Calculated properties

Task: estimate the GGA-PBEsol result for the (10-10) facet of EuHgPb intermetallic [P63mc] (12.9 Å thick).
Answer: net spin moment 2.37 μB/atom

Task: estimate the HSE06 result for the (11-20) facet of Eu2PI [R-3m] (6.4 Å thick).
Answer: net spin moment 3.50 μB/atom

Task: estimate the GGA-PBEsol result for the gadolinium copper germanide GdCuGe [P63/mmc].
Answer: net spin moment 2.35 μB/atom

Q: What does GGA-PBEsol give for the (010) facet of CuMoO4-III (14.5 Å thick) (remark: not the ground state; doubtful: two programs disagree under PBEsol)?
A: The net spin moment is 0.16 μB/atom.

Task: estimate the r²SCAN result for a (010)-oriented film of Mn2GeO4 (thickness ≈ 14 Å, Zn substituted for the outermost Mn).
Answer: net spin moment 0.95 μB/atom

Q: What does HSE12 give for a (001)-oriented film of ZrTiSn intermetallic (slab thickness of about 8 Å, indexed in the ordered cell, Sn atoms nearest the surface replaced with Ga)?
A: The net spin moment is 0.51 μB/atom.

Q: What does r²SCAN give for the (11-20) surface of FeCo2Ni4 [R3m] (4.9 Å film)?
A: The net spin moment is 1.44 μB/atom.

Task: estimate the r²SCAN result for the (010) surface of IrNi5 [Cm] (3.8 Å film) (remark: doubtful: the cell isn't fully relaxed).
Answer: net spin moment 0.97 μB/atom

Task: estimate the GGA-PBEsol result for Co2Pt2Cu3 intermetallic [C2/m].
Answer: net spin moment 0.54 μB/atom

Q: What does GGA-PBEsol give for the (10-10) facet of titanium manganese silicide Ti2Mn3Si [P63/mmc] (8.2 Å thick)?
A: The net spin moment is 0.32 μB/atom.

Task: estimate the WC result for the (11-20) facet of Co2AgAl4 intermetallic [R3m] (5.6 Å thick).
Answer: net spin moment 0.28 μB/atom

Q: What does r²SCAN give for the (110) facet of Ti4CoZn3 intermetallic [P4/mmm] (4.3 Å thick)?
A: The net spin moment is 0.49 μB/atom.

Q: What does r²SCAN+rVV10 give for the (11-20) facet of Ru2Co intermetallic [P-6m2] (6.6 Å thick)?
A: The net spin moment is 1.03 μB/atom.

Q: What does MS0 give for Ta2WCo12 intermetallic [I4/m]?
A: The net spin moment is 1.11 μB/atom.

Task: estimate the vdW-DF-cx result for the (110) facet of full-Heusler TiMn2Ge [Fm-3m] (8.2 Å thick) (remark: doubtful).
Answer: net spin moment 0.69 μB/atom

Task: estimate the r²SCAN result for MnPdO4 [C2/m] (remark: not the ground state).
Answer: net spin moment 0.50 μB/atom